Cd3Zn2SeSTe3 [Cm]
functional: optB88-vdW
harmonic mean of the directional hole effective masses: 0.165 m0